Computed values

Crystal; Space group; System; Functional; Remark; Result
amorphous HfO2 film surface with an areal OH density of 6.7/nm²; -; "MoCl5 adsorbed on a full inhibitor layer of acetylacetone (enol) (bound by Hacac + OH* → C5H7O2* + H2O; 3.3 per nm²), less one molecule per cell,, surface cell area 1.19 nm²"; HSE06-D3(BJ)//r2SCAN+rVV10; "not checked against measurements; its electronic state is in doubt; one patch of a glass that a learned potential made"; adsorption energy for molecular (undissociated) adsorption, negative if favourable -0.75 eV
gas-phase reaction FeI3 → FeI2 + I; -; -; ωB97M(2)//PBE0-D3(BJ); -; BDE at 298 K 143.9 kJ mol⁻¹
non-crystalline In–Ga–Zn oxide with [In]:[Ga]:[Zn] = 2:2:1; -; "In atom (bonded to 5 O; to 6 O without the defect; 3.42 Å from the defect) at interstitial H (charge -1; as a hydroxyl; nearest metals In at 2.6 Å, Ga at 2.7 Å, In at 2.8 Å, In at 2.9 Å and In at 2.9 Å)"; HSE06 on r2SCAN geometries; "such values missed their lab check, which had only other elements; a learned potential made the glass; the structure isn't a minimum in HSE06; metals trap two of the electrons, and in HSE06 such forms are almost never as stable as charge +1; includes a lasting rearrangement of the glass"; C_Q(¹¹⁵In) -284 MHz
Zr(NMe2)4 adsorbed on bare TiN(100); -; associative (non-dissociative) adsorption at 0.86 nm⁻²; vdW-DF2; the same calculation in r2SCAN+rVV10 missed its lab check; E_ads (negative for stable adsorption) -2.00 eV
niobium nitride; P-6m2, no. 187; Co diffusion by exchange with a vacancy, on the Nb sublattice, in a pair with one Nb vacancy; r²SCAN; not checked against measurements; impurity–vacancy binding energy (positive if attractive) 0.49 eV
SiHCl3 adsorbed on the amorphous SiO2 surface carrying 4.1 OH per square nanometre; -; associative (non-dissociative) adsorption at 0.69 nm⁻²; r2SCAN+rVV10; "one small patch, and a learned potential made the glass; the surface is metastable, as it has a lower form"; "net charge of the adsorbed species by Bader partitioning 0.02 e; adsorption-induced vacuum level shift -0.11 eV"
HBr_ads → Br_ads + H_ads on the (110) surface of tungsten; -; -; harmonic transition-state theory on RPBE//rev-vdW-DF2; the saddle is mainly another motion than the bond's breaking; "log10(k_f/s⁻¹) at 200 °C 11.0; log10(k_f/s⁻¹) at 300 °C 11.2; log10(k_f/s⁻¹) at 400 °C 11.4; log10 of the backward rate constant in site⁻¹ s⁻¹ at 300 °C and unit coverages -8.1; log10 of the reactive uptake coefficient per gas-surface collision at T = 300 °C -3.5"
beta-silicon nitride; P6_3/m, no. 176; Si antisite on the N site next to the N vacancy (Si_N–V_N), 3-fold Si-coordinated N site (mean distance 1.74 Å) and 3-fold Si-coordinated N site (mean distance 1.74 Å), total magnetic moment 0 μB for q = 0 and 1 μB for q = -1, metastable configuration for q = 0; HSE06; "one charge is never the lowest (negative U); such values missed their lab check"; "emission bandwidth at 0 K for electron capture by a center of charge 0 0.50 eV; FWHM at 0 K of the luminescence from hole capture by a centre of charge -1 0.48 eV"